First-principles data

[GGA-PBEsol] TaW₂ (Cmmm, no. 65): theoretical electronic band gap = 0.0 eV
[optB88-vdW] Rb₂LiIrI₆ (P3̄m1, no. 164): theoretical electronic band gap = 1.3 eV
[GW (G₀W₀@HSE06)] Zn3S2Se (Cmc21): theoretical electronic band gap = 3.7 eV
[r2SCAN+rVV10] Ba2PdO3 (Immm): theoretical electronic band gap = 0.3 eV
[HISS] VSb2 (I4/mcm), -1% biaxial strain in the (110) plane: theoretical electronic band gap = 0.0 eV
[vdW-DF2] CdGeN₂ (R3m, no. 160): theoretical electronic band gap = 0.0 eV
[PBEsol+D3(BJ)] MgCdS2 (P-4m2), -3.6% biaxial strain in the (001) plane: theoretical electronic band gap = 2.2 eV
[r²SCAN] BaSrMgB₂S₆ (Cm, no. 8), +2% (100) biaxial strain: theoretical electronic band gap = 2.1 eV